Computed values

Au4Cu3In [I4/mmm], +1.6% uniaxial strain along [100] / PBEsol (remark: doubtful) / energy difference ΔE with respect to the unstrained lattice 0.782 meV atom⁻¹
Ag2Zn5Al [Pbam], +3% biaxial strain in the (010) plane / r²SCAN (remark: doubtful) / energy difference ΔE with respect to the unstrained lattice 9.916 meV atom⁻¹
tetragonal magnesium carbide (MgC2) [P4_2/mnm, No. 136], under biaxial strain of +0.8% in the (001) plane / PET-OMAD-S (machine-learned potential) / energy difference ΔE with respect to the unstrained lattice 1.170 meV atom⁻¹ / mean in-plane stress (negative in compression) 1.817 GPa
rhombohedral MgGeN2 [R-3m, No. 166], uniaxial strain ∥ [1-100]: +1%, transverse dimensions constant / WC / energy difference ΔE with respect to the unstrained lattice 1.323 meV atom⁻¹ / applied uniaxial stress (σ > 0 for tension) 4.308 GPa
BaSrAl4S8 [C222], +2% biaxial strain in the (100) plane, other dimensions held / r²SCAN / energy difference ΔE with respect to the unstrained lattice 4.489 meV atom⁻¹ / mean in-plane stress (negative in compression) 1.447 GPa
orthorhombic barium iridium oxide (BaIrO2) [Cmcm, No. 63], under biaxial strain of +2% in the (010) plane, other dimensions fixed / HSE12s (remark: doubtful) / energy difference ΔE with respect to the unstrained lattice 8.852 meV atom⁻¹
monoclinic Ba-Sn-In compound Ba2SnIn [Cm, No. 8], uniaxial strain ε = -3% along [100] / PET-MAD-S 1.6 (machine-learned potential) / energy difference ΔE with respect to the unstrained lattice 4.166 meV atom⁻¹ / applied uniaxial stress (σ > 0 for tension) -0.979 GPa
α-WO3 [P4/ncc, No. 130], uniaxial strain ε = +2.4% along [100] / r²SCAN-L / energy difference ΔE with respect to the unstrained lattice 3.191 meV atom⁻¹ / applied uniaxial stress (σ > 0 for tension) 3.502 GPa